Calculated properties

According to HSE06+D3(BJ), trigonal ZrHf₄S₉Te (P3m1) has an average DOS within approximately ±0.4 eV of the Fermi level of 0.150 states/eV per atom.
According to PBEsol+SOC, LaCuSb2O7Cl (P4/mmm) (at 3 GPa) (remark: doubtful: the average over energy may be far from the value at the Fermi level itself, and can even change the other way) has an average DOS within approximately ±0.4 eV of the Fermi level of 0.438 states/eV per atom.
According to r2SCAN+SOC, monoclinic PtSn₂VS₈ (P2/m) has an average DOS within approximately ±0.4 eV of the Fermi level of 0.276 states/eV per atom, a maximum site-projected spin moment of 1.321 Bohr magnetons and a maximum absolute m_orb over all atomic sites of 0.033 Bohr magnetons.
At the rev-vdW-DF2 level, PtZr3Se6Te2 (P3m1) (at 4.5 GPa) shows an average DOS within approximately ±0.4 eV of the Fermi level of 0.287 states/eV per atom.
At the DFT (PBEsol) level, monoclinic ordered BaSn₀.₇₅Ge₂.₂₅ (Cm) (+1.6% strain along the [001] axis, no transverse cell relaxation) shows an average DOS within approximately ±0.4 eV of the Fermi level of 0.434 states/eV per atom, an energy relative to the unstrained structure of 1.770 meV per atom and a uniaxial stress σ (positive in tension) of 1.331 GPa.
According to BEEF-vdW, orthorhombic Cd₅Ru₆P (Immm) (P = 20 GPa) has an average DOS within approximately ±0.4 eV of the Fermi level of 1.036 states/eV per atom, a spin polarisation of the electronic states near the Fermi level of -4.19 % and a maximum site-projected spin moment of 0.434 Bohr magnetons.
At the N12 level, tetragonal ordered TiTa₀.₅Nb₂.₅ (P4₂/mmc) shows an average DOS within approximately ±0.4 eV of the Fermi level of 1.599 states/eV per atom.
At the GFN1-xTB (tight binding) level, trigonal Mo₃NbS₇Se (P3m1) (remark: doubtful: it relaxed to a cell whose proportions differ from the given one's by over 8%) shows an average DOS within approximately ±0.4 eV of the Fermi level of 0.260 states/eV per atom.